DFT results

| formula | space group | case | method | remark | result | measured |
|---|---|---|---|---|---|---|
| (100) monoclinic ScZr23N32 surface | Pm | slab: large | learned potential, on a structure that it relaxed and DFT didn't | - | MLIP adsorption energy of O (MLIP-relaxed structure, no DFT relaxation) 1.11 eV | - |
| (001) orthorhombic Cu3MoAsSe3 surface | Pma2 | - | r2SCAN | may be polar | specific surface energy 0.56 J/m² | - |
| monoclinic CsPdBi | P2_1/m | - | rev-vdW-DF2 | - | ΔHf -0.35 eV atom⁻¹ | - |
| rhombohedral LiCa3SbO6 | R-3c | - | r2SCAN | - | atomic volume 12.5 Å³/atom | - |
| Sc2CoGa | Amm2 | (111) surface | r2SCAN | - | specific surface energy 1.28 J/m² | - |
| (30-1) monoclinic ordered ZnTe0.5S0.5 surface | Cm | - | r2SCAN | - | specific surface energy 0.40 J/m² | - |
| BaZn(PO4)F | Cc | - | r2SCAN | - | ρ_calc 4.71 g cm⁻³; energy above the lowest-energy combination of other phases 29 meV atom⁻¹; energy of cohesion 5.19 eV atom⁻¹ | - |
| Bi2O3 | Pa-3 | no spin | r2SCAN | - | theoretical smallest direct gap 3.11 eV | Bi2O3 (β, tetragonal, P-421c): band gap = 2.58 eV |
| monoclinic Sr2Bi3FeO12 | C2/m | - | r2SCAN | - | ρ_calc 6.42 g cm⁻³; energy above the lowest-energy combination of other phases 44 meV atom⁻¹; energy of cohesion 4.27 eV atom⁻¹ | - |
| Ti6PbC5 | P63/mmc | - | r2SCAN | - | ρ_calc 6.46 g cm⁻³; energy of cohesion 6.63 eV atom⁻¹; density of states at the Fermi level 0.34 per eV per atom | - |
| rhombohedral cadmium gallate (CdGa2O4) | R-3m | - | r2SCAN | - | ρ_calc 6.27 g cm⁻³; energy above the lowest-energy combination of other phases 113 meV atom⁻¹; energy of cohesion 4.30 eV atom⁻¹ | CdGa2O4 (spinel, Fd-3m): density = 6.62 g/cm³ (X-ray density) |
| trigonal ScHf2Ge4VSe12 | P3 | - | r2SCAN+rVV10 | - | ΔHf -0.90 eV atom⁻¹ | - |